First-principles data

SrTiVO5(100) slab (C2/c), top layer O, then O and SrTiVO / DFT (r2SCAN) / outer atoms move out from slab middle (O): -0.14 Å
scheelite-type BaWO4 (I41/a), (110) surface, ending in O over O / DFT (r2SCAN) / outer atoms move out from slab middle (O): -0.14 Å
orthorhombic MnFeP(100) slab (Pnma), top layer Mn, then Fe / DFT (r2SCAN) / outer atoms move out from slab middle (Mn): -0.32 Å
Mg2B(0001) slab (P-3m1), top layer Mg, then Mg and 2 B / DFT (r2SCAN) / outer atoms move out from slab middle (Mg): 0.07 Å
Li3NdBi2(10-10) slab (P-3m1), top layer Li (out of LiBi), then Bi (out of LiBi) and LiNd / DFT (r2SCAN) / outer atoms move out from slab middle (Li): 0.02 Å
Nb2P4O15(001) slab (P2_1), top layer O, then 2 O / DFT (r2SCAN) / outer atoms move out from slab middle (O): 0.20 Å
Y2Pt (Pnma), (001) surface, ending in Y over Pt / DFT (r2SCAN) / outer atoms move out from slab middle (Y): -0.01 Å
SbO(PO4) (C2/c), (110) surface, ending in O over P / DFT (r2SCAN) / outer atoms move out from slab middle (O): 0.04 Å
Na3NiH5(111) slab (Cmcm), top layer Na, then Na / DFT (r2SCAN) / outer atoms move out from slab middle (Na): -0.82 Å
BaFeN2(130) slab (Cmce), top layer Ba, then N, Fe, N and Ba / DFT (r2SCAN) (remark: The ionisation energy lies outside the usual range, so it may be wrong) / outer atoms move out from slab middle (Ba): -0.16 Å
C7H7LaN2O8(11-2) slab (P-1), top layer H (out of H2O2), then HO (out of H2O), H (out of H2O), H, HO2 (out of H2O2) and H / r2SCAN+rVV10 / outer atoms move out from slab middle (H): 0.12 Å
RbScCr2O8(0001) slab (P-3m1), top layer a half layer of Rb, then O / DFT (r2SCAN) / outer atoms move out from slab middle (Rb): -0.22 Å
ZnC4N2S4O8F12 (zinc triflimide) (P2_1/c), (001) surface, top layer F (out of NOF), then F, CF, NO (out of NOF), S, OF, S, O, C, O, ZnF4, O, C, O, S, OF, S and NOF / r2SCAN+rVV10 / outer atoms move out from slab middle (F): -0.02 Å
A-type dysprosium sesquioxide(0001) slab, top layer O, then Dy / DFT (r2SCAN) / outer atoms move out from slab middle (O): 0.03 Å
BaGaSbO5(100) slab (C2/c), top layer O, then O and BaGaSbO / DFT (r2SCAN) / outer atoms move out from slab middle (O): -0.27 Å
Pb3O4 (Pbam), (110) surface, ending in O over 2 Pb / DFT (r2SCAN) / outer atoms move out from slab middle (O): -0.07 Å